Computed values

We ran DFT (r2SCAN) on a complex of a Mg-for-Zr substitution and a Ti-for-Zr substitution in monoclinic ZrO2 (charge -2, atom: Ti with 7 O at 1.80 to 2.39 Å, part of the defect) and found that its ground-state Bader charge of Ti is 2.28 e.